At the rev-vdW-DF2//r2SCAN+rVV10 level, the ligand transfer F* + SiHCl(CH3)2 → H* + SiFCl(CH3)2, which hands H to a top Mg atom (originally bonded to 5 F) on MgF2(110) surface (1.58 nm² surface cell) (remark: not checked against measurements; the ligand ends on another atom) shows an overall reaction energy, separated reactants to separated products of 0.91 eV and a reaction energy of the product desorption step of 0.19 eV.

According to HSE06-D3(BJ)//r2SCAN+rVV10, the etch step (*Si)2SiI2 → the surface without it + SiI2(g) (SiI2 leaving; once the site has reacted with 1 HI) on hydrogen-passivated Si(100)-2×1 surface with one hydrogen atom on each dimer atom (1.18 nm² surface cell) (remark: r2SCAN+rVV10 missed its lab check on desorption) has a ΔE_r (final state: separated products) of 3.68 eV.

According to PBE0-D3(BJ) on r2SCAN+rVV10 geometries, the reaction Y-O + HBr → Y-Br + H-O of one molecule with one Y-O bond in glassy Y2O3 (at one 2.28 Å bond picked for a low transition state and for a low product, with the attacked Y bonded to 5 O, and the leaving O to 4 Y at angles of 92°, 92° and 132° to the bond) (remark: the same calculation in r2SCAN+rVV10 missed its lab check on reaction energies; a learned potential made the glass; other bonds change too; the search is unsure in glasses with a metal; the molecule falls apart with no barrier; the attacked bond doesn't fully break; includes a lasting rearrangement of the glass) has a reaction energy relative to the gas-phase molecule and the pristine glass (negative = exothermic) of -2.07 eV.

According to optB88-vdW//rev-vdW-DF2, H abstraction from H2O* forming OH* and H* on Rh(111) functionalized with 1.9 acac per nm² (1.57 nm² cell, acac: acetylacetonate) (remark: not checked against measurements) has a reaction energy with each species adsorbed separately of 0.27 eV.

According to r2SCAN+rVV10//rev-vdW-DF2, SiH3SiH* + SiH3* formation from SiH3SiHSiH3* on the (210) plane of HfSi with a terminating Si layer (unit cell edges b < c < a) (remark: not checked against measurements; an adsorbate has partly split) has a reaction energy with each species adsorbed separately of -0.17 eV.

At the rev-vdW-DF2 level, dissociation of adsorbed cyclo[C(CH2CH3)(SiCl3)CHCHCHCH] into adsorbed cyclo[C(CH2CH3)(SiCl2)CHCHCHCH] and adsorbed Cl on the Ni/Si-terminated NiSi(010) slab (axis convention b < a < c) (remark: not checked against measurements) shows a reaction energy with each species adsorbed separately of -1.23 eV.

According to rev-vdW-DF2, the reaction ScBr3* + SiH3* → ScBr2* + SiH3Br* on Sc/Si-terminated ScSi(010) (axes c < a < b) (remark: this method puts whole depositions too far uphill) has a reaction energy with each species adsorbed separately of 1.76 eV.

According to optB88-vdW//rev-vdW-DF2, the elementary step BH3* + I* → BH2* + HI* on Cu(111) (remark: not checked against measurements) has a reaction energy with each species adsorbed separately of 2.02 eV.